Simulation summary

| compound | symmetry | system | method | remark | result |
|---|---|---|---|---|---|
| amorphous SiO2 surface with an OH density of 4.1 nm⁻² | - | reaction MeSO3H → O3SMe* + H* (by O-H scission, opening one of the surface's Si-O bonds; MeSO3H = methanesulfonic acid), 1.45 nm² periodic slab, gas held at 10 Pa | transition-state theory on rev-vdW-DF2//r2SCAN+rVV10 | this method missed its lab check on sticking probabilities; a lower path may exist; one patch of a glass that a learned potential made; the slab has a lower form; with estimated vibrations | log10(k/s⁻¹) from the adsorbed state at 250 °C -0.4 |
| amorphous indium gallium zinc oxide with an atomic ratio of In:Ga:Zn = 2:1:1 | - | O atom (bonded to 3 In and 1 Ga; 2.74 Å from the defect) at an O vacancy holding two H (charge 0; as two H on metals; the missing O was bonded to 4 In; nearest metals In at 1.9 Å, In at 2.4 Å, In at 2.6 Å, In at 3.5 Å and In at 3.6 Å) | DFT (r2SCAN) | not checked against measurements; a learned potential made the glass; includes a lasting rearrangement of the glass; with the core hole its sign may differ | initial-state contribution to the O 1s binding energy shift from the average over O atoms in the defect-free film 0.26 eV; initial-state O 1s core-level binding energy shift relative to the same atom in the defect-free structure 0.03 eV |
| freestanding (110)-oriented HfO2 thin film 8 cation layers thick, cut from the ferroelectric orthorhombic Pca2_1 phase | - | bulk P along [001], HCl surface density of 3 per 36 Å² on each of the two faces | one-shot HSE06 on r2SCAN+rVV10 orbitals and geometries | not checked against measurements; some molecules are loosely bound and turn easily; sensitive to the arrangement of H; the k-mesh can miss a band edge | electron affinity (EA) from the bulk conduction band minimum, higher-vacuum-level face 3.18 eV; bulk-based EA of the surface with the lower E_vac 3.01 eV |
| one Cu atom on free-standing pristine monolayer h-BN, at 6% biaxial tension | - | - | rev-vdW-DF2 on r2SCAN+rVV10 geometries | the same calculation in r2SCAN+rVV10 missed its lab check | binding energy at the global-minimum site with respect to the free atom, positive if bound 0.47 eV; penetration transition-state energy vs. free atom 3.64 eV |
| beta-Si3N4 | P63/m | Pt on Si's site, charge -1, spin 1/2, about C1 symmetry, nucleus: Si with 4 N at 1.65 to 1.75 Å, 3.09 Å from the atom with the most spin | hybrid DFT (HSE06) | the isotropic part lacks core polarization | ²⁹Si isotropic hf coupling (Axx + Ayy + Azz)/3 -5.28 MHz; anisotropic ²⁹Si hyperfine constant b (A∥ = a + 2b) -0.71 MHz |
| the gas-phase dissociative ionization e⁻ + Al(EtCp) → Al⁺ + EtCp + 2 e⁻ | - | - | B2GP-PLYP-D3(BJ)//ωB97X-D3(BJ) | not checked against measurements | reaction threshold energy from thermochemistry at 0 K 9.81 eV |
| gaseous Ta(OMe)5 | - | name: pentamethoxotantalum | B2GP-PLYP-D3(BJ)//ωB97X-D3(BJ) | not checked against measurements | ionization energy without geometry relaxation 9.76 eV; adiabatic ionization energy 8.24 eV |
| YPd2Si | Pnma | r2SCAN structure, axes c < b < a | LAK | - | ballistic conductance per unit area across the (001) plane 0.175 ×10¹⁵ S/m²; ballistic conductance per unit area across the (100) plane 0.254 ×10¹⁵ S/m²; ballistic conductance per unit area across the (010) plane 0.346 ×10¹⁵ S/m²; ballistic conductance per unit area across the (110) plane 0.293 ×10¹⁵ S/m²; ballistic conductance per unit area across the (101) plane 0.214 ×10¹⁵ S/m²; ballistic conductance per unit area across the (011) plane 0.254 ×10¹⁵ S/m² |
| a-InGaO (In:Ga = 1:1) | - | In atom (neighbours O at 2.04, 2.07, 2.11, 2.15 and 2.31 Å; nearest metal Ga at 3.03 Å; 5.08 Å from the defect) at an O vacancy (charge +1; the missing O was bonded to 2 In and 1 Ga; nearest metals In at 2.0 Å, In at 3.0 Å, Ga at 3.1 Å, Ga at 3.2 Å and Ga at 3.3 Å) | DFT (r2SCAN) | not checked against measurements; a learned potential made the glass; this method's Ga and In couplings were 30 to 70% too small in two measured radicals; the isotropic part lacks core polarization; this form is never the stable one in HSE06 | isotropic hyperfine interaction with the indium-115 nucleus 134 MHz; principal ¹¹⁵In hyperfine coupling constant of least magnitude 130 MHz; second-strongest principal hyperfine coupling to the indium-115 nucleus 131 MHz; largest-magnitude eigenvalue of the In-115 hyperfine matrix 140 MHz |
| gas-phase dissociation CuCl(vtms)⁻ → Cu(vtms)⁻ (as loosely held pieces) + Cl | - | vtms: vinyltrimethylsilane | ωB97M-V//ωB97X-D3(BJ) | not checked against measurements | ΔE_diss(0 K) 4.93 eV |
| Y-doped layered hexagonal GaN (16.7% of cation sites, layers held flat) | - | +2% biaxial strain relative to the wurtzite phase's (0001) plane, one Ga40Y8N48 SQS cell | HSE06 on r2SCAN+rVV10 geometries | this method missed its lab check | calculated energy band gap (counting any defect levels) 2.57 eV |
| SiH3 overlayer on Ti5Si3(0001) with both Si and Ti exposed | - | 1.44 nm² surface supercell | r2SCAN+rVV10//rev-vdW-DF2 | not checked against measurements; run without spin, with rev-vdW-DF2's change with spin added | ΔEf per adsorbate at 4.2 nm^-2 vs. SiH4(g) and H2(g), mean -1.42 eV; ΔEf per adsorbate at 5.6 nm^-2 vs. SiH4(g) and H2(g), mean -1.17 eV |
| reaction CNH* → NH* + C* on Mo/Si-terminated tetragonal MoSi2(110) | - | - | RPBE//rev-vdW-DF2 | not checked against measurements | ΔEr (each adsorbed species calculated separately) -0.90 eV |
| NH3-assisted hydrolysis of the Si–N bond in the silicon nitride cluster model Si(NH2)2(OH)-NHSiH3 in aqueous solution | - | with 3 extra explicit water molecules and 1 M etchant, via an associative route | PBE0-D3(BJ)/SMD//B3LYP-D4 | this method missed its lab check | Gibbs free energy change from the separated reactants to the fourth intermediate (an adduct) at 25 °C 14.4 kJ/mol; ΔG(TS5, Si-N breaking) at 25 °C relative to separated reactants 16.7 kJ/mol; Gibbs free energy of the product complex relative to the separated reactants at 25 °C -24.2 kJ/mol |
| a-GaZnO (Ga:Zn = 1:1) | - | O vacancy holding one H (charge 0; as H on metal; the missing O was bonded to 2 Ga and 1 Zn; nearest metals Ga at 1.8 Å, Ga at 2.0 Å, Zn at 2.4 Å, Ga at 3.6 Å and Ga at 3.7 Å) | hybrid DFT (HSE06) | not checked against measurements; a learned potential made the glass | E(q) − [E(q+1) + E(q−1)]/2 (positive means charge state q is never stable) 0.47 eV |
| pristine Co(0001) | - | (dimethylamino)trimethylsilane adsorbed, 0.84 nm² surface unit cell | optB88-vdW//r2SCAN+rVV10 | not checked against measurements | energy of molecular adsorption, with negative values meaning bound -0.97 eV |
| interstitial Sn atom in fluorinated silicate glass (SiOF) containing 7% F | - | charge q = +2, EF − E_VBM = Eg/2, mean of the per-cell minimum-energy sites | DFT (r2SCAN) | not checked against measurements; the glass is a bond-switching model | E_sol (ref. bulk Sn) 3.09 eV; formation energy with μ_Sn set to the energy of an isolated Sn atom -0.04 eV |
| hexagonal aluminum nitride | P6_3mc | Al primary knock-on atom (PKA), wurtzite structure, bonded to 4 N, 192-atom cell at 0 K, kicked along [0.78 0.11 -0.89 -1], 52° from pointing at a bonded neighbour, on a line that passes 1.0 Å from the Al atom 4.2 Å ahead, one trajectory after a recoil of 42.8 eV | r2SCAN molecular dynamics | - | E_pot(t = 36.34 fs) − E_pot(perfect crystal) 23.12 eV; E_pot(t = 55.46 fs) − E_pot(perfect crystal) 30.14 eV; E_pot(t = 81.83 fs) − E_pot(perfect crystal) 29.40 eV; E_pot(t = 121.96 fs) − E_pot(perfect crystal) 27.44 eV; E_pot(t = 181.99 fs) − E_pot(perfect crystal) 22.75 eV; E_pot(t = 270.5 fs) − E_pot(perfect crystal) 20.91 eV |
| reaction NbFCl(g) → NbCl(g) + F(g) | - | - | ωB97M-V//ωB97X-D3(BJ) | not checked against measurements | bond dissociation energy at 0 K 6.44 eV |
| the Ni vacancy on Ni/Si-terminated fluorite NiSi2(331) | - | ideal cut, lowest-energy termination | DFT (PBEsol) | the same calculation in r2SCAN missed its lab check on pure metals' adatoms; its lowest form is Si vacancy plus Si on Ni's site; a lower path may exist; this ideal face wouldn't be stable in equilibrium | diffusion barrier Em along [-110] 1.45 eV; transition-state energy relative to the unreconstructed defect for migration along [-110] 1.25 eV |
| gaseous CF3CF2CH3 | - | name: 1,1,1,2,2-pentafluoropropane | ωB97M-V without VV10//ωB97X-D3(BJ) | - | total dipole moment 2.33 D; isotropic static electronic polarizability 6.43 Å³ |
| gaseous CuCl(py) | - | name: chloro(pyridine)copper | PBE0-D3(BJ)//ωB97X-D3(BJ) | not checked against measurements; the double hybrid and the other functionals disagree | ionization energy without geometry relaxation 8.36 eV; adiabatic ionization energy 8.28 eV |
| the gas-phase dissociative ionization e⁻ + Ir(acac)(CO)2 → Ir(acac)(CO)⁺ + CO + 2 e⁻ | - | acac: acetylacetonato | ωB97M-V//ωB97X-D3(BJ) | not checked against measurements; far from the other functionals | reaction threshold energy from thermochemistry at 0 K 10.15 eV |
| an SnS-type monolayer of SnTe | - | at -4% biaxial strain, relaxed from a polar start | DFT (PBEsol) | not checked against measurements; it has no polar well | a_armchair 4.294 Å; unit-cell length along the zig-zag direction 4.294 Å; separation of the two outermost atomic planes 3.31 Å; armchair component of the polar cation displacement 0.000 Å; σAC (2D stress along armchair, positive for tension) -3.76 N/m; σ_2D along the zigzag direction (tensile > 0) -3.76 N/m |